First-principles data

Formula & Symmetry & Case & Method & Remark & Average electron effective mass [m₀] \\
\hline
Zn$_3$MgO$_4$ & Cmc2$_1$ & - & PBEsol & - & 0.21 \\
MgCaSi$_2$O$_6$ & R-3 & - & LDA & - & 0.57 \\
Pb$_2$KCsBr$_6$ & Amm2 & - & PBE+D3(BJ) & - & 0.27 \\
NaLiTaNbO6 & R3 & - & PBEsol & - & 1.08 \\
hexagonal GaS & - & sheet, 4-layer & r2SCAN+D3(BJ) & - & 0.50 \\
GaAl$_3$Zn$_6$O$_{12}$ & Pm & - & PBE & - & 0.24 \\
NbTaSc$_2$N$_4$O$_2$ & Amm2 & - & revPBE & doubtful & 0.44 \\
gamma-P$_3$N$_5$ & Imm2 & - & PBEsol & - & 0.82 \\
alpha-SnSe & Pnma & - & GLLB-SC & - & 0.17 \\
Mg$_2$GeSiN$_4$ & Pc & - & PBEsol & - & 0.30 \\
Al$_4$GaIn$_5$P$_4$As$_6$ & Pm & - & r2SCAN & - & 0.10 \\
PbSi$_5$C$_6$ & Cm & - & GFN1-xTB (tight binding) & - & 0.41 \\